DFT results

compound, symmetry, theory, result
Sr2ZnSnS5, "Cmc21, no. 36", r²SCAN, 3d orbital population per Zn atom (occupied states) 10; occupied Zn 3d band centre relative to the VBM -5.98 eV; 5s orbital population per Sn atom (occupied states) 1.2; occupied Sn 5s band centre relative to the VBM -7.83 eV; 5p orbital population per Sn atom (occupied states) 2.0; 3p orbital population per S atom (occupied states) 5.1
Rb2PdF6, "P63mc, no. 186", r²SCAN, 4p orbital population per Rb atom (occupied states) 6.0; occupied Rb 4p band centre relative to the VBM -7.32 eV; 4d orbital population per Pd atom (occupied states) 7.6; occupied Pd 4d band centre relative to the VBM -3.13 eV; 2p orbital population per F atom (occupied states) 5.6; occupied F 2p band centre relative to the VBM -2.28 eV
Ba2RuIrO6, R-3m, r²SCAN, 5p orbital population per Ba atom (occupied states) 5.9; occupied Ba 5p band centre relative to the VBM -12.28 eV; 4d orbital population per Ru atom (occupied states) 5.8; occupied Ru 4d band centre relative to the VBM -4.34 eV; 5d orbital population per Ir atom (occupied states) 6.8; occupied Ir 5d band centre relative to the VBM -3.53 eV
Y3Bi5O12, "I-43m, no. 217", r²SCAN, 2p orbital population per O atom (occupied states) 5.0; occupied O 2p band centre relative to the VBM -1.95 eV
SrCu5, "F-43m, no. 216", r²SCAN, 3d orbital population per Cu atom (occupied states) 9.8; occupied Cu 3d band centre relative to EF -3.04 eV
Ba2Au5Ge2, "P4/mmm, no. 123", r²SCAN, 4p orbital population per Ge atom (occupied states) 3.4; occupied Ge 4p band centre relative to EF -3.58 eV
Bi3MnS6, P21/m, r²SCAN, 6s orbital population per Bi atom (occupied states) 1.9; occupied Bi 6s band centre relative to the VBM -10.27 eV; 6p orbital population per Bi atom (occupied states) 2.2; 3d orbital population per Mn atom (occupied states) 5.2; occupied Mn 3d band centre relative to the VBM -3.04 eV; 3p orbital population per S atom (occupied states) 4.7
Sr3Sb2O, "Cmcm, no. 63", r2SCAN+rVV10, 5s orbital population per Sb atom (occupied states) 1.8; occupied Sb 5s band centre relative to EF -8.49 eV; 5p orbital population per Sb atom (occupied states) 4.4; occupied Sb 5p band centre relative to EF -1.59 eV; 2p orbital population per O atom (occupied states) 5.4; occupied O 2p band centre relative to EF -2.92 eV
AgPdSe4, "P2/m, no. 10", r²SCAN, 4d orbital population per Ag atom (occupied states) 9.6; occupied Ag 4d band centre relative to EF -4.85 eV; 4d orbital population per Pd atom (occupied states) 8.8; occupied Pd 4d band centre relative to EF -3.93 eV; 4p orbital population per Se atom (occupied states) 4.3; occupied Se 4p band centre relative to EF -3.52 eV
PbGe2Cl6, C2/c, r2SCAN+rVV10, 3p orbital population per Cl atom (occupied states) 5.4; occupied Cl 3p band centre relative to the VBM -2.24 eV
Fr2LiAsS4, "Cmc21, no. 36", r2SCAN+rVV10, 4s orbital population per As atom (occupied states) 1.4; occupied As 4s band centre relative to the VBM -12.77 eV; 4p orbital population per As atom (occupied states) 2.7; 3p orbital population per S atom (occupied states) 4.9; occupied S 3p band centre relative to the VBM -1.55 eV
Y4Rh3Pd, "P4/mmm, no. 123", r²SCAN, 4d orbital population per Y atom (occupied states) 2.0; occupied Y 4d band centre relative to EF -2.56 eV; 4d orbital population per Rh atom (occupied states) 8.4; occupied Rh 4d band centre relative to EF -2.46 eV; 4d orbital population per Pd atom (occupied states) 9.3; occupied Pd 4d band centre relative to EF -3.60 eV
NiCr5O9, "P-3, no. 147", r2SCAN+U, 3d orbital population per Ni atom (occupied states) 8.2; occupied Ni 3d band centre relative to the VBM -3.20 eV; 3d orbital population per Cr atom (occupied states) 4.1; occupied Cr 3d band centre relative to the VBM -2.57 eV; 2p orbital population per O atom (occupied states) 5.0; occupied O 2p band centre relative to the VBM -3.84 eV
TaV2B, "Cmcm, no. 63", r²SCAN, 5d orbital population per Ta atom (occupied states) 4.0; occupied Ta 5d band centre relative to EF -2.06 eV; 3d orbital population per V atom (occupied states) 3.9; occupied V 3d band centre relative to EF -1.60 eV; 2p orbital population per B atom (occupied states) 2.8; occupied B 2p band centre relative to EF -2.94 eV
Ca5V3O12F, P-1, r²SCAN, 3d orbital population per V atom (occupied states) 3.0; occupied V 3d band centre relative to the VBM -2.78 eV; 2p orbital population per O atom (occupied states) 5.0; occupied O 2p band centre relative to the VBM -1.68 eV; 2p orbital population per F atom (occupied states) 5.8; occupied F 2p band centre relative to the VBM -2.39 eV
BaMgGaGe2, "I-4m2, no. 119", r²SCAN, 4s orbital population per Ge atom (occupied states) 1.6; occupied Ge 4s band centre relative to EF -8.11 eV; 4p orbital population per Ge atom (occupied states) 3.4; occupied Ge 4p band centre relative to EF -2.44 eV